Simulation summary

- MgZn5O6 (space group R3), neutral Va_O center (site 4 of 4), relative to the pure elements, supercell of 24 atoms: PW91 (remark: doubtful: it includes the strain energy of another functional's geometry) formation energy E_f 4.15 eV
- SbTaS2Se2 (space group P-6m2), neutral S_Se center, relative to the pure elements, supercell of 24 atoms: PBE+D3(BJ) formation energy E_f -0.49 eV